formula	symmetry	case	method	remark	result
La2Ru2Ga2C	C2/m	(010) surface, 10.6 Å film	DFT (PBEsol)	-	electronic DOS in a window of about ±0.2 eV centered on the Fermi energy 0.725 states/eV per atom
Fe7Pt6	R-3m, #166	(10-11)-oriented surface, 4.1 Å thick film	PBEsol+DMFT	-	calculated band gap 0.00 eV
RuAl12	Im-3	(001) surface, 3.7 Å film	HSE06 hybrid DFT	doubtful	electronic DOS in a window of about ±0.2 eV centered on the Fermi energy 0.345 states/eV per atom
AuZn5	P21/m	(100) surface, 7.7 Å film	HSEsol	-	electronic DOS in a window of about ±0.2 eV centered on the Fermi energy 0.307 states/eV per atom